DFT results

HSE06 hybrid DFT run on V2AlC MAX phase (space group P6_3/mmc) finished: lowest Γ-point phonon frequency excluding acoustic modes (imaginary reported as negative) = 115.1 cm⁻¹
DFT (PBEsol) run on RbAlS2 (space group C2/c) finished: formation energy = -1.31 eV/atom
PET-OMAD-S (machine-learned potential) run on Ca6SSe3Te2 (space group C2/m) finished: K0 = 47 GPa
DFT (PBEsol) run on IrAg2CuAl4 (space group P3m1), +0.8% uniaxial strain along [11-20] finished: electronic DOS in a window of about ±0.2 eV centered on the Fermi energy = 0.236 states/eV per atom, energy difference ΔE with respect to the unstrained lattice = 0.438 meV atom⁻¹, uniaxial stress (tension positive) = 1.094 GPa
GFN1-xTB (tight binding) run on Ga3AlP4 (space group P-4m2), (001) biaxial strain, ε = +0.75% finished: V/N = 22.4 Å³/atom
DFT (PBEsol) run on Hg2TiSe2S2 (space group Fmm2) finished: Hill-averaged shear modulus GH = 10.59 GPa, aggregate Young's modulus Y (VRH) = 27.93 GPa, Hill-averaged Poisson ratio = 0.318, aggregate compressional wave velocity VP = 2.558 km s⁻¹, transverse elastic wave velocity in the polycrystal = 1.321 km s⁻¹
DFT (PBEsol) run on InGaAlP3 (space group C222_1) finished: theoretical direct gap Eg,dir = 1.535 eV
HSE12 run on CdSe (space group Fm-3m) (remark: doubtful) finished: theoretical energy gap = 0.82 eV [lab value: CdSe (phase not stated): band gap = 1.7 eV (n-type electrode)]
DFT (PBEsol) run on Sn3S2Te (space group P-3m1) finished: V/N = 25.9 Å³/atom
TASK run on B5N4As (space group I-4) finished: hole effective mass mh* harmonically averaged over directions = 0.538 m_e
HSE06 hybrid DFT run on Ir3Li (space group P4/mmm), on the lattice of Ir3Zn (remark: doubtful) finished: electronic DOS in a window of about ±0.2 eV centered on the Fermi energy = 0.573 states/eV per atom
r2SCAN meta-GGA run on YPt (space group Cmcm) finished: lattice parameter along the a axis = 3.786 angstrom, unit-cell parameter b = 10.53 angstrom, c-axis lattice parameter = 4.443 angstrom, ρ = 10.65 g/cm3, mean NN distance = 2.884 angstrom